{"compound": "gaseous WBr3I2", "method": "ωB97M-V//ωB97X-D3(BJ)", "spin multiplicity M of the ground electronic state": 2}
{"compound": "gaseous Ni(Me-amd)(SiH3)", "system": "Me-amd: N,N'-dimethylacetamidinate", "method": "ωB97M-V//ωB97X-D3(BJ)", "spin multiplicity M of the ground electronic state": 3}
{"compound": "gaseous Mo(CH3O)2Cl3", "method": "ωB97M-V//ωB97X-D3(BJ)", "spin multiplicity M of the ground electronic state": 2}
{"compound": "gaseous VHEt3⁻", "system": "anion of: triethylhydridovanadium", "method": "ωB97M-V//ωB97X-D3(BJ)", "spin multiplicity of the lowest electronic state": 3}
{"compound": "gaseous Ta(CH2)(CH3)2Cl2", "method": "ωB97M-V//ωB97X-D3(BJ)", "spin multiplicity M of the ground electronic state": 2}
{"compound": "gaseous CoCp(CO)(NMe3)⁻", "system": "in loosely held pieces, anion of: carbonyl(cyclopentadienyl)(trimethylamine)cobalt", "method": "ωB97M-V//ωB97X-D3(BJ)", "remark": "spin-contaminated", "spin multiplicity of the lowest electronic state": 2}
{"compound": "gaseous Ru(OOH)Cl3", "method": "ωB97M-V//ωB97X-D3(BJ)", "spin multiplicity M of the ground electronic state": 1}
{"compound": "gaseous CrCp(OH)⁻", "system": "anion of: (cyclopentadienyl)(hydroxo)chromium", "method": "ωB97M-V//ωB97X-D3(BJ)", "spin multiplicity of the lowest electronic state": 6}